Calculations on tin on the gallium site (Sn(Ga)) (site 5 of 7) in Ga7AlSb8 (Cm) (1 in 21) with PET-OMAD-S (machine-learned potential) yield a ΔE_sub of 0.5 eV.
With HISS, we obtain for CBiO3 (R-3m) a calculated E_gap of 2.9 eV.
With HSE06+D3, we obtain for AuPS2 (Pm) a mean interlayer spacing ⟨d⟩ of 5.160 Å.
Calculations on Y2InGaAl3N7 (Cm) with PBEsol yield an effective mass of electrons of 0.26 m_e.
With PBEsol, we obtain for Zr4N5 (I4/m) a K0 of 217 GPa.
Calculations on BaHSeBr (Cmc21) with PBEsol yield a cell volume per atom of 29 A^3/atom.
With HSE06, we obtain for silver on the nickel site (Ag(Ni)) (10-fold site) in CoNi3GeSi3 (Pmm2) (1 in 12) a D(E) averaged from about 0.4 eV below to about 0.4 eV above EF of 0.134 states/eV per atom.
Calculations on a (100)-oriented surface of CaPtGe (Imm2) (10.8 Å film) with PBEsol yield a D(E) averaged from about 0.2 eV below to about 0.2 eV above EF of 0.414 states/eV per atom.